DFT results

| crystal | functional | remark | result |
|---|---|---|---|
| the gas-phase reaction SeBr2 + NH3 → SeBr(NH2) + HBr | PBE0-D3(BJ) | not checked against measurements; the saddle lies below the separated products; the barrier from the reactants' complex may be much higher | enthalpy of activation at 298 K (one step, relative to separated reactants) 19.3 kJ mol⁻¹; S(TS) − ΣS(separated reactants) at 298 K and 1 bar, one step -151 J/(mol K) |
| homogeneous gas reaction in which Ga(CH₃)₃ and SiH₂Cl₂ swap ligands to yield GaH(CH₃)₂ and SiHCl₂CH₃ | CCSD(T)//ωB97X-D3(BJ) | not checked against measurements; its basis overbinds saddles with such heavy atoms, so the barrier is probably too low | activation enthalpy at 298 K relative to the separated reactants on the singlet surface 84.9 kJ mol⁻¹ |
| gas-phase reaction SnH2 → Sn + H2 | ωB97M(2)//ωB97M-V | not checked against measurements; the products need a change of spin | enthalpy of activation at 298 K (one step) 133.6 kJ mol⁻¹ |
| gas-phase reaction AlH2(CH2CHCH2) → AlH + CH3CHCH2 | r²SCAN+rVV10//PBE0-D3(BJ) | the same calculation in ωB97M-V missed its lab check on main-group barriers; the saddle lies below the separated products | activation enthalpy at 298 K (one step) 109.6 kJ mol⁻¹ |